DFT results

Task: estimate the r2SCAN ΔSCF on r2SCAN+rVV10 geometries result for a surface O atom (bonded to Si, and to Hf of the adsorbate; 0.3 Å below the adsorbate-free surface's top heavy atom) beside the adsorbed product of the step O-HfBr3* + H2S → O-HfBr2(SH)* + HBr (earlier: HfBr4 binds at O-H and loses Br as HBr) on hydroxylated α-cristobalite SiO₂(101) (single silanols, 4.9 OH/nm²) (at a coverage of 0.61/nm²) (remark: its lab check passed, but had no case like this; the product may have lower forms).
Answer: O 1s core ionization energy (relative to the vacuum level of the surface with no adsorbate, calibrated using one experimental peak) 537.14 eV, O 1s binding energy shift relative to the substrate peak -0.84 eV, ΔBE_initial(O 1s) vs. substrate peak -0.10 eV and final-state contribution to the O 1s core-level shift relative to the substrate peak -0.74 eV